DFT results

| Crystal | System | Method | Remark | QCC C_Q for Zn-67 [MHz] |
|---|---|---|---|---|
| amorphous InGaZnO4 of low density (5.24 g/cm³) | Zn atom (bonded to 4 O; 3.30 Å from the defect) at interstitial H (charge +1; as a hydroxyl; nearest metals Ga at 2.5 Å, Zn at 2.7 Å, In at 2.9 Å, Ga at 3.0 Å and In at 3.0 Å) | LAK on r2SCAN geometries | such values missed their lab check; a learned potential made the glass | -24.7 |